DFT results

At the RPBE//r²SCAN+rVV10 level, the reaction Sc* + 3 F* + 3 HCOOH(g) → Sc vacancy + Sc(HCOO)3(g) + 3 HF(g) at a top Sc atom (originally bonded to 5 F) on ScF3(100) slab at its fivefold-coordinated site (in-plane supercell area: 1.62 nm2) (remark: r2SCAN+rVV10 missed its lab check on which materials etch; the vacancy's form may be peculiar to r2SCAN+rVV10) shows an energy of the overall reaction per atom removed of 4.89 eV.
At the r²SCAN on HSE06 geometries level, a vacant Ga site (Va_Ga) in ZB GaAs (charge -2, spin 1/2, about C3v symmetry, nucleus: Ga with 4 As at 2.45 to 2.46 Å, 6.21 Å from the atom with the most spin, mean of 3 alike) (remark: sensitive to the k-mesh) shows an integrated spin magnetization in the atom's Voronoi volume of 0.008 electrons.
At the a collision-limit estimate on ωB97M-V//PBE0-D3(BJ) level, the gas-phase reaction Ru(C6H6)(cod) → Ru(cod) + C6H6 (cod: 1,5-cyclooctadiene) (remark: not checked against measurements; unsure, as CCSD(T) disagrees) shows a log10 of an upper bound on the high-pressure rate constant in s⁻¹ at 200 °C of -8.2, a log10 of an upper bound on the high-pressure rate constant in s⁻¹ at 300 °C of -3.4 and a log10 of an upper bound on the high-pressure rate constant in s⁻¹ at 400 °C of -0.1.
At the ωB97M-V//ωB97X-D3(BJ) level, loss of PF3 from gas-phase IrH(PF3)⁺ to form IrH⁺ (remark: not checked against measurements; includes a large, rough spin-orbit shift) shows a dissociation energy at 0 K of 3.02 eV.
According to scalar-relativistic r²SCAN, a pair of neutral Mn and Y atoms in vacuum (unrestricted formalism, lowest electronic state obtained) (remark: spin-contaminated, so the true ground state's may differ) has an excess of α over β electrons at an interatomic distance of 0.45 Å of 0.00, an excess of α over β electrons at an interatomic distance of 0.7 Å of 0.00, an excess of α over β electrons at an interatomic distance of 1.8 Å of 2, an excess of α over β electrons at an interatomic distance of 2 Å of 2 and an excess of α over β electrons at an interatomic distance of 2.2 Å of 2.
At the scalar-relativistic r²SCAN level, a pair of neutral C and Ne atoms in vacuum (lowest-energy electronic solution found) shows an energy of the highest occupied orbital at an internuclear distance of 0.7 Å of -2.61 eV, an energy of the highest occupied orbital at an internuclear distance of 0.8 Å of -2.92 eV, an energy of the highest occupied orbital at an internuclear distance of 0.9 Å of -3.51 eV, an energy of the highest occupied orbital at an internuclear distance of 1 Å of -4.09 eV, an energy of the highest occupied orbital at an internuclear distance of 1.1 Å of -4.56 eV and an energy of the highest occupied orbital at an internuclear distance of 1.2 Å of -4.92 eV.
According to GGA-PBEsol, anatase-type TiO2 with Ti-site co-doping by 2 La and 1 Mo per 8 formula units (most stable configuration found, fully relaxed cell, P1 symmetry) (remark: not checked against measurements; the anatase cell is probably only metastable; the anatase cell is partly reconstructed) has a calculated band gap of 2.3 eV.
At the ωB97M-V//ωB97X-D3(BJ) level, gas-phase SH⁺ formation via e⁻ + SiF3(SH) → SiF3 + SH⁺ + 2e⁻ (remark: not checked against measurements) shows a minimum energy thermochemically required for the reaction at 0 K of 14.58 eV.